Calculated properties

Within r2SCAN+rVV10, Bi2Zr5S13 (R-3m) is found to have a volume of 24 Å³/atom. orthorhombic cesium strontium bromide CsSrBr$_3$ (Cmcm) was studied in DFT-r2SCAN, where its volume equals 40 Å³/atom. tetragonal intermetallic NdZn$_2$Al$_2$ (I4/mmm) was studied in DFT-r2SCAN, where its volume equals 19 Å³/atom. hexagonal scandium chromium germanide ScCr$_6$Ge$_6$ (P6/mmm) (NSP calculation) was studied in DFT-r2SCAN, where its volume equals 14 Å³/atom.